Mg3CdSn2O8 in Pm, no. 6 | r2SCAN+D3(BJ)-ATM | maximum phonon frequency at Γ (simulation cell) 695.9 1/cm | formation energy referenced to the Pbam phases of Cd2SnO4 and Mg2SnO4 24.49 meV atom⁻¹
Pd8CuIn2 in C2/m, no. 12 | HSE06 | calculated bandgap energy 0.00 eV